First-principles data

[HSE06 ΔSCF on r²SCAN+rVV10 geometries] bare GaN(10-10), surface Ga atom (bonded to 3 N, and to O of the adsorbate; 0.1 Å above the adsorbate-free surface's top heavy atom) beside reacted H2O (split into OH (on Ga) and H (on N)), coverage 1.01 per nm² (remark: its lab check passed, but had no case like this; other products may be lower): core-level Ga 2p3/2 binding-energy shift (relative to the substrate's own line) = 0.19 eV
[binary-encounter-Bethe (BEB) theory on Hartree-Fock orbitals with an ωB97M-V threshold] gaseous CoCl2(thf), name: dichloro(tetrahydrofuran)cobalt (remark: not checked against measurements): peak total electron-impact ionization cross section = 19.4 Å², electron energy at the peak of the ionization cross section = 80 eV
[HSE06] HfSiO₄ (I4₁/amd), Si–H defect pair (Si_Hf–Hᵢ), charge +2, spin 1/2, about C1 symmetry, nucleus: Si with 4 O at 1.58 to 1.67 Å, 1.67 Å from the atom with the most spin (remark: the isotropic part lacks core polarization): isotropic ²⁹Si hyperfine coupling a = 27.1 MHz, axial ²⁹Si hyperfine coupling b (A∥ = a + 2b) = -0.76 MHz
[HSE06] H at an interstitial site in amorphous In-Si oxide (In:Si = 5:1 at. ratio), averaged across sites (remark: a learned potential made the glass; not checked against measurements; only 6 of 18 sites gave a value; in r2SCAN it would probably ionise first at some sites; a larger cell would probably lower r2SCAN's barrier at some sites): lowest single-hop barrier (charge -1, from H on metal to a hydroxyl) = 0.93 eV
[PBE0-D3(BJ)//ωB97X-D3(BJ)] gas-phase dissociative ionization e⁻ + Hf(vinyl)(NMe2)3 → Hf(NMe2)3⁺ + C2H3 + 2 e⁻ (remark: not checked against measurements): thermochemical threshold energy at 0 K = 9.00 eV
[r²SCAN molecular dynamics] α-cristobalite SiO₂(101) with 4.9 ≡Si–OH per nm² and 4.9 added HCl per nm², recoil ejection of HCl from the surface, 0.6858 eV recoil of HCl as a whole along the outward surface normal, no covalent bonds to the surface, H 0.34 Å below the highest atom, 1.63 nm² cell, 0 K, single trajectory: gain in potential energy (at 28.3 fs) = 0.07 eV, gain in potential energy (at 56.8 fs) = 0.17 eV, gain in potential energy (at 89.8 fs) = 0.25 eV, gain in potential energy (at 128.8 fs) = 0.32 eV, gain in potential energy (at 170.8 fs) = 0.35 eV, gain in potential energy (at 220.3 fs) = 0.38 eV
[PBE0-D3(BJ)/SMD//B3LYP-D4] the aqueous cleavage of the Si-O bond of Si(CH3)F2-OSiH3 (a cluster model of a low-k organosilicate) by HF2⁻, 3 further explicit waters, etchant at 1 mol/L, associative path (remark: this method missed its lab check; the change with temperature is unreliable; the vibrations don't confirm a saddle): log10 of the Eyring rate per bond in s⁻¹ (80 °C, 1 mol/L of etchant) = 2.9
[r²SCAN on HSE06 geometries] monoclinic HfO2 (P21/c), S on O's site next to W on Hf's site, charge -1, spin 3/2, on the O site with 3 Hf at a mean 2.08 Å, about C1 symmetry, nucleus: O with 3 Hf at 2.04 to 2.11 Å, 3.0 Å from the atom with the most spin: quadrupole coupling eQVzz/h of ¹⁷O = 2.49 MHz, net spin on the atom (in its Voronoi cell) = 0.040 electrons
[r²SCAN with HSE06 band edges] CuAu-ordered GaAlAs2 (P-4m2), vanadium (V, which isn't a vacancy) on Al's site, an ordered alloy (remark: such peaks were too low in GaN; this method missed its lab check on levels): emission peak if radiative (hole capture at charge -1) = 1.42 eV
[HSE06 on r²SCAN geometries] a-Ga-Zn-O (cation ratio Ga:Zn = 1:1), Zn atom (bonded to 4 O; to 5 O without the defect; 2.39 Å from the defect) at an O vacancy holding one H (charge -1; as H on metal; the missing O was bonded to 2 Ga and 2 Zn; nearest metals Ga at 1.1 Å, Ga at 1.7 Å, Zn at 2.3 Å, Zn at 2.4 Å and Zn at 3.5 Å) (remark: such values missed their lab check; a learned potential made the glass; metals trap two of the electrons): quadrupole coupling C_Q of ⁶⁷Zn = 14.3 MHz
[LC-ωPBE-D3(BJ)/SMD//B3LYP-D4] H₃PO₄ attack on Si(OH)₃-OH in water with cleavage of the Si-O bond, no further explicit solvent waters, etchant at 1 M, associative pathway (remark: this method missed its lab check): Gibbs energy barrier at 25 °C (largest rise from the reactants or any minimum reached first) = 56.3 kJ/mol, log10 of the Eyring rate per bond in s⁻¹ (25 °C, 1 mol/L of etchant) = 2.9
[ωB97M-V/SMD//B3LYP-D4 with 12 explicit outer waters] aqueous half-reaction [VO₂F₃]²⁻ + H⁺ + e⁻ ⇌ [VOF₃(OH)]²⁻ (remark: the method's mean absolute error on like measurements is 0.19 V): standard reduction potential vs SHE = 1.01 V